## anatase-phase TiO2 in which 1 Zn and 2 Sb replace Ti atoms in a cell of 16 formula units, most stable of the configurations tested, unstressed, C2 space group, axes in the ideal anatase setting with a ≤ b
PBEsol on r2SCAN+rVV10 geometries results
remark: this method missed its lab check
ε∞,aa: 6.16
clamped-ion permittivity along the b axis: 6.16
ε∞ along c: 5.79

## perovskite BaZrO3 with 1 Mg for Ba in 8 formula units, stress-free, space group Amm2, pseudocubic axes a ≤ b ≤ c
DFT (LDA) results
remark: the same calculation in PBEsol on the r2SCAN+rVV10 structure missed its lab check
ε∞,aa: 4.83
clamped-ion permittivity along the b axis: 4.82
ε∞ along c: 4.82

## perovskite SrZrO3 with 1 Mg_Zr and 2 Ta_Zr substitutions in 8 formula units, minimum-energy configuration among those sampled, fully optimized, P-1 symmetry, a ≤ b ≤ c in pseudocubic notation
DFT (PBEsol) results
remark: the same calculation in PBEsol on the r2SCAN+rVV10 structure missed its lab check
ε∞,aa: 4.62
clamped-ion permittivity along the b axis: 4.60
ε∞ along c: 4.63

## periodic (110) heterostructure of alternating SrTiO3 and CaTiO3 perovskite layers, period of 2 + 2 cation planes, relaxed to zero stress, P-1 symmetry, axes apc ≤ bpc
DFT (LDA) results
remark: the same calculation in PBEsol on the r2SCAN+rVV10 structure missed its lab check
ε∞,aa: 6.31
clamped-ion permittivity along the b axis: 6.30
ε∞ along c: 6.26

## Ruddlesden-Popper-type Ca5Ti4O13, Cmc21 symmetry, no applied stress, a ≤ b in the frame of the ideal RP cell
PBEsol on r2SCAN+rVV10 geometries results
remark: this method missed its lab check
ε∞,aa: 5.86
clamped-ion permittivity along the b axis: 5.86
ε∞ along c: 5.65

## perovskite (BaZrO3)_8 cell with 1 O missing and Zn occupying 1 of the Zr positions, stress-free monoclinic Cm phase, most stable ordering found, pseudocubic frame with a ≤ b ≤ c
PBEsol on r2SCAN+rVV10 geometries results
remark: this method missed its lab check; its symmetry isn't settled
ε∞,aa: 4.86
clamped-ion permittivity along the b axis: 4.86
ε∞ along c: 4.82

## rock-salt CaO with 8 Be for Ca in 16 formula units, one quasi-random cell, stress-free, space group P1, pseudocubic axes a ≤ b ≤ c
DFT (PBEsol) results
remark: the same calculation in PBEsol on the r2SCAN+rVV10 structure missed its lab check; the rock-salt cell is probably only metastable; the rock-salt cell is partly reconstructed
ε∞,aa: 3.27
clamped-ion permittivity along the b axis: 3.30
ε∞ along c: 3.31

## rock-salt-structured MgO with Mg-site Cd substitution (2 in 16 f.u.), one quasi-random cell, stress-free, space group Fmmm, pseudocubic axes a ≤ b ≤ c
DFT (LDA) results
remark: the same calculation in PBEsol on the r2SCAN+rVV10 structure missed its lab check
ε∞,aa: 3.43
clamped-ion permittivity along the b axis: 3.43
ε∞ along c: 3.43

## perovskite CaTiO3 with 1 Mg for Ti and 2 Nb for Ti in 8 formula units, lowest arrangement found, stress-free, space group P1, pseudocubic axes a ≤ b ≤ c
PBEsol on r2SCAN+rVV10 geometries results
remark: this method missed its lab check
ε∞,aa: 5.66
clamped-ion permittivity along the b axis: 5.68
ε∞ along c: 5.57